First-principles data

formula, symmetry, system, functional, remark, result, observed
TiO, "Fm-3m, #225", -, revPBE, doubtful: it includes the strain energy of another functional's geometry, heat of formation -2.1 eV/atom, "formation enthalpy = -519 kJ/mol (cubic, 298 K)"
PtAg3, "Pm-3m, #221", +0.75% biaxial strain in the (001) plane, r2SCAN, -, atomic volume 17 Å³/atom, -
HfVN2, "Pmmn, #59", -, MACE-MPA-0 (machine-learned potential), -, atomic volume 10 Å³/atom, -
Y3GaP4, "Pm-3m, #221", -, PET-MAD-S 1.6 (machine-learned potential), -, min. optical phonon freq. at Γ (imag. as negative) -116.7 1/cm, -